{"formula": "VCuSn2", "sg": "P4/nmm", "xc": "DFT-r2SCAN", "Cu quadrupolar coupling magnitude [MHz]": 1.49, "highest nuclear quadrupole resonance frequency of copper [MHz]": 0.744}
{"formula": "Sr4AlRuO8", "sg": "Cmmm, No. 65", "xc": "DFT-r2SCAN", "Ru quadrupolar coupling magnitude [MHz]": 19.3, "highest nuclear quadrupole resonance frequency of ruthenium [MHz]": 5.77}
{"formula": "BiRuO4", "sg": "C2/c", "xc": "DFT-r2SCAN", "Ru quadrupolar coupling magnitude [MHz]": 35.1, "highest nuclear quadrupole resonance frequency of ruthenium [MHz]": 10.4}
{"formula": "Hf4SiC2S", "sg": "P-6m2, No. 187", "xc": "DFT-r2SCAN", "S quadrupolar coupling magnitude [MHz]": 6.04, "highest nuclear quadrupole resonance frequency of sulfur [MHz]": 3.02}